Calculated properties

crystal & space group & case & functional & remark & result \\
\hline
3R-CuO₂Y & - & Ta_Y defect, site fraction 1/7 & r2SCAN & - & energy of substitution 5.17 eV \\
triclinic Br₆CsLi₂Y & P1, triclinic & Zn_Li defect (site 2 of 2), site fraction 1/6 & LDA & doubtful: it includes the strain energy of another functional's geometry & energy of substitution 3.81 eV \\
tetragonal AsBa₂F₂SbZn₂ & P4mm, tetragonal & V_Sb[0] defect, vs. pure elements, 32 atoms/cell & MACE-MPA-0+D3(BJ) (machine-learned potential) & - & formation energy E_f 1.82 eV \\
(001) cubic AsRhS surface & P2₁3, cubic & 14.4-Å-thick slab & r2SCAN & - & surface formation energy 1.22 J m⁻² \\
monoclinic AlAs₂In₃N₂ & Cm, monoclinic & - & optPBE-vdW & - & DOS within ~0.2 eV of E_F 0.137 states/eV per atom \\
Ba2CuGa7 & C222 & - & r2SCAN+SOC & - & DOS within ~0.4 eV of E_F 0.337 states/eV per atom \\
orthorhombic B₄NiZr & Cmmm, orthorhombic & Pt_Ni defect, site fraction 1/4 & PBEsol & - & energy of substitution 1.05 eV \\
cubic BC₄CuN₄ & P-43m, cubic & Cd_B defect, site fraction 1/4 & r2SCAN & - & a 5.556 angstrom; average nearest-neighbor distance at the 4-coordinate dopant site 2.186 angstrom; relative change in volume per atom 9.815 % \\
(100) tetragonal Ni₂RuW surface & I4/mmm, tetragonal & 3.6-Å-thick slab & optPBE-vdW & - & DOS within ~0.2 eV of E_F 0.910 states/eV per atom \\
tetragonal LaNbO₄ & I4₁/a, tetragonal & Ru_Nb defect, site fraction 1/8 & r2SCAN & - & energy of substitution 8.02 eV \\
(11-20) trigonal Ag₂CaS₂ surface & P-3m1, trigonal & 10.3-Å-thick slab & MS2 & - & calculated energy band gap 1.15 eV \\
tetragonal Br₄Cl₂NiRb₂ & I4/mmm, tetragonal & Rbᵢ[0] defect, vs. pure elements, 36 atoms/cell & HSE06 & doubtful: it includes the strain energy of another functional's geometry & formation energy E_f -2.04 eV \\
orthorhombic NbNi₂Ta & Imma, orthorhombic & - & MACE-MPA-0 (machine-learned potential) & - & Voigt–Reuss–Hill shear modulus 57.07 GPa; VRH Young's modulus 152.2 GPa; highest zone-center phonon frequency of the computed cell 159.1 cm^-1; mixing energy relative to TaNi and NbNi in the P4/nmm structure -5.794 meV/atom; Poisson's ratio ν_H in the Hill approximation 0.333; speed of sound (longitudinal, polycrystalline) 4.521 km s⁻¹ \\
(010) orthorhombic Cs₂Se surface & Fdd2, orthorhombic & 9.6-Å-thick slab & LDA & - & ionisation energy 2.88 eV \\
monoclinic Li₂MnSe₄Zr & P2/m, monoclinic & V_Zr[0] defect, periodic cell with 32 atoms & PBEsol+DMFT & not the ground state & long-time d-shell moment in the paramagnet (maximum over sites) 4.038 μB; maximum short-time (τ = 0) d-shell moment 4.148 μB \\
(110) half-Heusler CoGeNb surface & - & 10.0-Å-thick slab & r2SCAN & - & ionisation energy 4.29 eV \\